DFT results

| Formula | Space group | System | Theory | Remark | Result |
|---|---|---|---|---|---|
| InGaZnO4 | P2/m | Li on Zn's site next to a vacancy of Ga, an ordered alloy | hybrid DFT (HSE06) | the host may rearrange around Li_Zn–v_Ga(+1); Li_Zn–v_Ga(0) can rearrange into a lower defect; Li_Zn–v_Ga can rearrange into a lower defect | transition level above valence band (+1/0) 0.86 eV; transition level below conduction band (+1/0) 2.13 eV |
| monoclinic HfO2 | P21/c, No. 14 | F_O–Al_Hf | hybrid DFT (HSE06) | the host may rearrange around Al_Hf–F_O(+2); the host may rearrange around Al_Hf(+1) | binding energy (positive if they attract) (Al_Hf(+1) + F_O(+1) → Al_Hf–F_O(+2)) -0.03 eV |